Computed values

ordered Cd₀.₇₅Mg₀.₂₅S₀.₇₅Se₀.₂₅ in R3m / r2SCAN / density: 4.367 g cm⁻³ / mean NN distance: 2.507 Å / length of lattice vector a: 8.320 Å / c lattice constant: 10.21 Å / average Mg-site bond length (4 nearest neighbors): 2.486 Å
Ca₆S₅ in C2/m / HISS / calculated Eg (direct): 1.174 eV
Pt₃Pd in I4/mmm / PBEsol / atomic volume: 14.9 A^3/atom
InGa2BSb3P in Cm, -1% biaxial strain in the (010) plane / r2SCAN / ΔE vs. the undeformed cell: 2.012 meV/atom / average in-plane stress (tensile positive): -1.270 GPa
InGaAl2Sb2As2 in Cm, +3.6% uniaxial strain along [010] / HSE06 (remark: without LO-TO splitting) / highest-frequency Γ mode without LO–TO splitting: 338 cm⁻¹
ScNi3Al4 in Im-3m / LDA / DOS near EF (about ±0.4 eV): 0.797 states/eV per atom / maximum zone-centre vibrational frequency of the computational cell: 479.8 cm⁻¹
SrMgNBr in R3̄m / r2SCAN+D3(BJ) / hole effective mass (harmonic mean over directions): 0.989 mₑ
HRhO2 in Pmn21 / rVV10 / calculated bandgap: 0.44 eV
YScSe₂ in P4/mmm / r2SCAN / ρλ perpendicular to the c-axis: 10.06 10⁻¹⁶ Ω m² / ρ0 × λ (∥ c): 10.10 10⁻¹⁶ Ω m²
ordered Mg₀.₄Cd₀.₄Hg₀.₂Te in R3m / r2SCAN+SOC / me*: 0.09 mₑ
CaMg₂PAs in P3m1 / r2SCAN / Debye temperature (elastic): 452.1 K
CsPH₂ in Imm2 / PBEsol (remark: without LO-TO splitting) / highest-frequency Γ mode without LO–TO splitting: 2257 cm⁻¹